r2SCAN+rVV10 on rev-vdW-DF2 geometries predicts that an ordered monolayer of the phosphonic acid C10H6F17O3P (R-PO(OH)2 → RPO3H* + ½ H2, R = 1H,1H,2H,2H-perfluorodecyl) on pristine (100) face of TiN (areal density 3.2 nm⁻², 2-molecule supercell) (remark: this kind of calculation missed its lab check; such changes were mostly too negative) has a change in work function on coating of 1.74 eV.